Computed values

[B2GP-PLYP-D3(BJ)//ωB97X-D3(BJ)] gaseous PBr2, name: phosphorus dibromide (remark: not checked against measurements): ionization energy without geometry relaxation = 8.51 eV, adiabatic IE = 8.40 eV, vertical first electron affinity = 1.52 eV, adiabatic electron affinity = 1.75 eV, VDE of the anion = 1.86 eV
[CCSD(T)//ωB97X-D3(BJ)] gaseous Mo(C2H4), name: (ethylene)molybdenum (remark: not checked against measurements): ionization energy without geometry relaxation = 7.02 eV, adiabatic IE = 6.43 eV, vertical first electron affinity = 0.57 eV
[r2SCAN-D4//ωB97X-D3(BJ)] gaseous Si(OMe)4, name: tetramethoxysilane (remark: not checked against measurements): ionization energy without geometry relaxation = 9.40 eV, adiabatic IE = 9.02 eV
[B2GP-PLYP-D3(BJ)//ωB97X-D3(BJ)] gaseous BCl2(Me-amd), name: dichloro(N,N'-dimethylacetamidinato)borane (remark: not checked against measurements): ionization energy without geometry relaxation = 8.77 eV, adiabatic IE = 8.38 eV, adiabatic electron affinity = 0.04 eV, VDE of the anion = 1.45 eV
[ωB97M-V//ωB97X-D3(BJ)] gaseous AsH(vinyl), name: hydrido(vinyl)arsenic (remark: not checked against measurements): ionization energy without geometry relaxation = 8.13 eV, adiabatic IE = 8.08 eV, vertical first electron affinity = 1.13 eV, adiabatic electron affinity = 1.22 eV, VDE of the anion = 1.23 eV
[B2GP-PLYP-D3(BJ)//ωB97X-D3(BJ)] gaseous YHCl2, name: dichlorohydridoyttrium (remark: not checked against measurements): ionization energy without geometry relaxation = 10.08 eV, adiabatic IE = 9.29 eV, vertical first electron affinity = 1.13 eV, adiabatic electron affinity = 1.28 eV, VDE of the anion = 1.43 eV
[CCSD(T)//ωB97X-D3(BJ)] gaseous Si(nPr)Cl3, name: trichloro(propyl)silane (remark: not checked against measurements): ionization energy without geometry relaxation = 11.10 eV, adiabatic IE = 10.17 eV, VDE of the anion = 2.45 eV
[PBE0-D3(BJ)//ωB97X-D3(BJ)] gaseous CH2=C=O, name: ketene: ionization energy without geometry relaxation = 9.71 eV, adiabatic IE = 9.53 eV
[B2GP-PLYP-D3(BJ)//ωB97X-D3(BJ)] gaseous NiCl2(NH3), name: amminedichloronickel (remark: not checked against measurements; an electronic state is unsure): ionization energy without geometry relaxation = 10.46 eV
[r2SCAN-D4//ωB97X-D3(BJ)] gaseous AlOI, name: iodooxoaluminium (remark: not checked against measurements): ionization energy without geometry relaxation = 9.72 eV, adiabatic IE = 9.51 eV, vertical first electron affinity = 1.04 eV, adiabatic electron affinity = 1.94 eV, VDE of the anion = 2.65 eV
[ωB97M-V//ωB97X-D3(BJ)] gaseous TaF3Cl2, name: dichlorotrifluorotantalum (remark: not checked against measurements): ionization energy without geometry relaxation = 12.70 eV, adiabatic IE = 10.95 eV, vertical first electron affinity = 1.28 eV, adiabatic electron affinity = 2.05 eV, VDE of the anion = 2.69 eV
[ωB97M-V//ωB97X-D3(BJ)] gaseous GaHBr, name: bromohydridogallium (remark: not checked against measurements): ionization energy without geometry relaxation = 8.47 eV, adiabatic IE = 7.37 eV, vertical first electron affinity = 1.51 eV, adiabatic electron affinity = 2.09 eV, VDE of the anion = 2.51 eV
[B2GP-PLYP-D3(BJ)//ωB97X-D3(BJ)] gaseous ZrCpMe, name: (cyclopentadienyl)(methyl)zirconium (remark: not checked against measurements): ionization energy without geometry relaxation = 5.93 eV, adiabatic IE = 5.76 eV, vertical first electron affinity = 0.34 eV
[CCSD(T)//ωB97X-D3(BJ)] gaseous EtCOMe, name: 2-butanone: ionization energy without geometry relaxation = 9.67 eV, adiabatic IE = 9.51 eV
[B2GP-PLYP-D3(BJ)//ωB97X-D3(BJ)] gaseous Si(NEtMe)(OMe)2, name: (ethylmethylamido)dimethoxosilicon (remark: not checked against measurements): ionization energy without geometry relaxation = 7.00 eV, adiabatic IE = 5.47 eV, vertical first electron affinity = 0.32 eV, adiabatic electron affinity = 1.18 eV, VDE of the anion = 2.03 eV
[ωB97M-V//ωB97X-D3(BJ)] gaseous InMe2(GeH3), name: (germyl)dimethylindium (remark: not checked against measurements): ionization energy without geometry relaxation = 8.79 eV, adiabatic IE = 7.88 eV, vertical first electron affinity = 0.06 eV, adiabatic electron affinity = 0.71 eV, VDE of the anion = 1.46 eV
[ωB97M-V//ωB97X-D3(BJ)] gaseous Fe(chd)(CO)2, name: dicarbonyl(1,3-cyclohexadiene)iron (remark: not checked against measurements; the double hybrid and the other functionals disagree; a ground state's spin is unsure): ionization energy without geometry relaxation = 7.23 eV, adiabatic electron affinity = 1.52 eV
[PBE0-D3(BJ)//ωB97X-D3(BJ)] gaseous GeMe2(NH2)2, name: diaminodimethylgermane (remark: not checked against measurements): ionization energy without geometry relaxation = 8.56 eV, adiabatic IE = 7.97 eV
[r2SCAN-D4//ωB97X-D3(BJ)] gaseous IrMeF, name: fluoro(methyl)iridium (remark: not checked against measurements; a ground state's spin is unsure): ionization energy without geometry relaxation = 9.01 eV, adiabatic ionization potential with rearrangement of the cation = 8.33 eV, vertical first electron affinity = 1.55 eV, vertical detachment energy (VDE) of the structurally rearranged anion = 2.41 eV
[PBE0-D3(BJ)//ωB97X-D3(BJ)] gaseous TiO(OH)2, name: dihydroxooxotitanium (remark: not checked against measurements): ionization energy without geometry relaxation = 11.36 eV, adiabatic IE = 10.02 eV, vertical first electron affinity = 0.94 eV, adiabatic electron affinity = 1.20 eV, VDE of the anion = 1.49 eV
[ωB97M-V//ωB97X-D3(BJ)] gaseous HCOF, name: formyl fluoride: ionization energy without geometry relaxation = 12.57 eV, adiabatic IE = 12.19 eV
[B2GP-PLYP-D3(BJ)//ωB97X-D3(BJ)] gaseous GaCl2(AsH3), name: (arsine)dichlorogallium (remark: not checked against measurements): ionization energy without geometry relaxation = 7.97 eV, adiabatic IE = 6.70 eV, vertical first electron affinity = 1.75 eV, adiabatic electron affinity = 2.81 eV, VDE of the anion = 3.65 eV
[B2GP-PLYP-D3(BJ)//ωB97X-D3(BJ)] gaseous Si(OMe)3(OAc), name: (acetato)trimethoxysilane (remark: not checked against measurements): ionization energy without geometry relaxation = 10.48 eV, adiabatic IE = 9.43 eV
[B2GP-PLYP-D3(BJ)//ωB97X-D3(BJ)] gaseous SnMe3(dmp), name: (3-dimethylaminopropyl)trimethyltin (remark: not checked against measurements): ionization energy without geometry relaxation = 8.23 eV, adiabatic ionization potential with rearrangement of the cation = 7.02 eV